Compound & Case & Theory & Remark & Result \\
\hline
TiN(100) (clean surface) & reaction [C6H6N]* + TiI4 → I* + [C6H6N]TiI3* at a full inhibitor layer of aniline (bound by aniline → C6H6N* + ½ H2; 4.5 per nm²), less one molecule per cell,, 1.78 nm² cell, gas at 10 Pa & transition-state theory on rev-vdW-DF2//r²SCAN+rVV10 & not checked against measurements; a product has no bond to the surface, and might desorb; its electronic state is in doubt; other bonds change too; the product can fall back, so it assumes a further step that takes 1 s; with estimated vibrations & common logarithm of the net per-site reaction rate in s⁻¹ at 250 °C, competition from other reactions ignored -9.7; common logarithm of the net per-site reaction rate in s⁻¹ at 400 °C, competition from other reactions ignored -10.5; common logarithm of the net per-site reaction rate in s⁻¹ at 550 °C, competition from other reactions ignored -11.1 \\
amorphous HfO2 with 6.7 OH per nm² & reaction O-H* + HfCl4 → O-HfCl3* + HCl at a full inhibitor layer of isopropanol (bound by iPrOH + OH* → C3H7O* + H2O; 5.0 per nm²), 1.19 nm² cell, gas at 10 Pa & transition-state theory on ωB97M-V//r²SCAN+rVV10 & not checked against measurements; from a constrained structure, not a true saddle; includes a rearrangement of the surface; one patch of a glass that a learned potential made; other bonds change too; with estimated vibrations & common logarithm of the net per-site reaction rate in s⁻¹ at 150 °C, competition from other reactions ignored -21.9; common logarithm of the net per-site reaction rate in s⁻¹ at 250 °C, competition from other reactions ignored -18.0; common logarithm of the net per-site reaction rate in s⁻¹ at 350 °C, competition from other reactions ignored -15.3 \\
bare Cu(111) & reaction [C3H2N2]H* + Ru(EtCp)2 → [C3H2N2]Ru(EtCp)* + EtCpH (Ru(EtCp)2 = bis(ethylcyclopentadienyl)ruthenium) at a full inhibitor layer of imidazole (bound by imidazole → C3H3N2* + ½ H2; 6.1 per nm²), 1.48 nm² cell, gas at 10 Pa & transition-state theory on r²SCAN+rVV10 & not checked against measurements; from a constrained structure, not a true saddle; the final products' energy is unknown; with estimated vibrations & common logarithm of the net per-site reaction rate in s⁻¹ at 150 °C, competition from other reactions ignored -54.9; common logarithm of the net per-site reaction rate in s⁻¹ at 250 °C, competition from other reactions ignored -44.5; common logarithm of the net per-site reaction rate in s⁻¹ at 350 °C, competition from other reactions ignored -37.4 \\
α-cristobalite SiO2(101) with 4.9 Cl per nm² & reaction MoCl5 → MoCl4* + Cl* (opening one of the surface's Si-O bonds), 1.63 nm² cell, gas at 10 Pa & transition-state theory on rev-vdW-DF2//r²SCAN+rVV10 & this method missed its lab check on sticking probabilities; a lower path may exist; the product can fall back, so it assumes a further step that takes 1 s; with estimated vibrations & common logarithm of the net per-site reaction rate in s⁻¹ at 150 °C, competition from other reactions ignored -36.6; common logarithm of the net per-site reaction rate in s⁻¹ at 250 °C, competition from other reactions ignored -29.9; common logarithm of the net per-site reaction rate in s⁻¹ at 350 °C, competition from other reactions ignored -26.2; common logarithm of the net per-site reaction rate in s⁻¹ at 450 °C, competition from other reactions ignored -24.2 \\
bare Ru(0001) surface & reaction [C12H28NSi]* + HfCl4 → Cl* + [C12H28NSi]HfCl3* at a full inhibitor layer of (dimethylamino)dimethyl(octyl)silane (bound by SiMe2(nOct)(NMe2) → SiC12H28N* + ½ H2; 1.9 per nm²), 1.57 nm² cell, gas at 10 Pa & transition-state theory on r²SCAN+rVV10 & not checked against measurements; an unconfirmed saddle; the product can fall back, so it assumes a further step that takes 1 s; with estimated vibrations & common logarithm of the net per-site reaction rate in s⁻¹ at 150 °C, competition from other reactions ignored -15.4; common logarithm of the net per-site reaction rate in s⁻¹ at 250 °C, competition from other reactions ignored -15.1; common logarithm of the net per-site reaction rate in s⁻¹ at 350 °C, competition from other reactions ignored -14.9 \\
bare W(110) surface & reaction C5H14NSi* + H2 → SiMe3(NMe2) + H* at a full inhibitor layer of (dimethylamino)trimethylsilane (bound by SiMe3(NMe2) → SiC5H14N* + ½ H2; 2.0 per nm²), 1.48 nm² cell, gas at 10 Pa & transition-state theory on r²SCAN+rVV10 & this method missed its lab check on layers' densities and losses; the loss may only thin the layer; the saddle may be that of another motion & common logarithm of the net per-site reaction rate in s⁻¹ at 150 °C, competition from other reactions ignored -5.7; common logarithm of the net per-site reaction rate in s⁻¹ at 250 °C, competition from other reactions ignored -1.5; common logarithm of the net per-site reaction rate in s⁻¹ at 350 °C, competition from other reactions ignored 0.7; common logarithm of the net per-site reaction rate in s⁻¹ at 450 °C, competition from other reactions ignored 1.4 \\